We ran DFT-r2SCAN on Hf2FeAs2 [P63/mmc] and found that its average Bader volume of Hf is 14.0 Å3, its average Bader volume of Fe is 12.9 Å3 and its average Bader volume of As is 22.2 Å3.